Computed values

amorphous SiO2 with 4.1 OH per nm², reaction [C4H9O3P]H* + HfCl4 → [C4H9O3P]HfCl3* + HCl at a full inhibitor layer of butylphosphonic acid (bound by BuPO3H2 + OH* → PC4H10O3* + H2O; 3.4 per nm²), 1.45 nm² cell, gas at 10 Pa | transition-state theory on optB88-vdW//r2SCAN+rVV10 (remark: not checked against measurements; a chelated product may be lower; one patch of a glass that a learned potential made; the separated products may be too high; the slab has a lower form; with estimated vibrations) | Arrhenius-form activation energy for release of the gaseous product from the surface at 250 °C 0.39 eV | 250 °C desorption rate constant of the gaseous product, as log10(k/s⁻¹) 11.5